Au3LaSr2 (Cmmm, orthorhombic)
functional: r2SCAN meta-GGA
Im ε_inter at ħω = 0.5 eV: 68
Im ε_inter at ħω = 0.75 eV: 37
Im ε_inter at ħω = 1 eV: 21
Im ε_inter at ħω = 1.25 eV: 13
Im ε_inter at ħω = 1.5 eV: 8.5
Im ε_inter at ħω = 2 eV: 7.0

Ir6CoV (P4/mmm, tetragonal)
functional: r2SCAN meta-GGA
mean Bader effective charge Q_B of V: 1.41 e
mean Bader effective charge Q_B of Co: 0.64 e
mean Bader effective charge Q_B of Ir: -0.34 e

Pt3Rh (P4/mmm, tetragonal)
functional: r2SCAN meta-GGA
plasma frequency ω_p: 7.34 eV
rms electron group velocity at E_F: 5.08 ×10⁵ m/s
bulk resistivity × electron mean free path: 5.40 ×10⁻¹⁶ Ω m²
minimum plasma frequency: 6.75 eV
largest principal plasma frequency: 7.61 eV
resistivity × MFP along the best axis: 4.99 ×10⁻¹⁶ Ω m²

AlYGeO5 (C2/c, monoclinic)
functional: r2SCAN meta-GGA
ΔE(VB1–VB2): 0.02 eV